First-principles data

Compound; System; Method; Distance of Cr's acceptor level from the nearer band edge [eV]
4H-silicon carbide; Cr_Si center; derived from HSE06, and from the study of a defect (r2SCAN, against HSE06's band edges); 0.46